r2SCAN+D3(BJ)-ATM predicts that Al3GaO4 (space group C2) has a ΔH_f of -2.37 eV atom⁻¹.